Simulation summary

With r2SCAN on r2SCAN+rVV10 geometries, we obtain for a surface N atom (bonded to H and Si, and to Si of the adsorbate; donating an H bond to N; level with the adsorbate-free surface's top heavy atom) beside the adsorbed product of the step N-H* + SiHCl3 → N-SiHCl2* + HCl on (0001) surface of β-Si3N4 with NH2 and NH coverages of 6.0 and 6.0 nm⁻² (coverage 0.67 per nm²) (remark: the product may have lower forms) a Bader charge of N (ground state) of -2.04 e and a Bader charge of N (with the core hole, counting its charge) of -1.61 e.